periodic (111) heterostructure of alternating SrTiO3 and SrZrO3 perovskite layers, 3 and 1 cation planes in turn, stress-free
functional: r²SCAN+rVV10
remark: not checked against measurements
energy of formation from the perovskites, 0.75 SrTiO3 + 0.25 SrZrO3: 63.4 meV per formula unit

SrTiO3 (perovskite, 8 f.u. cell, 2 Zr in place of Ti), one quasi-random cell, stress-free
functional: LDA
remark: not checked against measurements
energy of formation from the perovskites, 0.75 SrTiO3 + 0.25 SrZrO3: 70.1 meV per formula unit